First-principles data

crystal, case, theory, remark, log10 of the uptake rate on Mo(110) over that on SiO2 (250 °C), log10 of the uptake rate on Mo(110) over that on SiO2 (400 °C), log10 of the uptake rate on Mo(110) over that on SiO2 (550 °C)
bare Mo(110) vs. a-SiO₂ (4.1 OH/nm²), "initial uptake of MoCl5 after the inhibitor trimethoxy(phenyl)silane (100 Pa; a layer with a one-molecule gap in each cell wherever it stays), P_prec = 10 Pa", transition-state theory on rev-vdW-DF2//r2SCAN+rVV10 (no better than guessing on published processes), "this method missed its lab check on sticking probabilities; first steps on ideal surfaces, not a film's selectivity; one patch of a glass that a learned potential made; the slab has a lower form; this approach missed its lab check on selectivity; uptake on Mo(110) may be too high; uptake on SiO2 may be too low", 2.0, 2.5, 2.8